At the r2SCAN+SOC level, AuInSe2 (P42/m) shows a bandgap (r2SCAN, SOC included) of 2.31 eV. According to r2SCAN+SOC, orthorhombic LaTaPt2Sn2 (Pmn21, no. 31) has a bandgap (r2SCAN, SOC included) of 0.64 eV.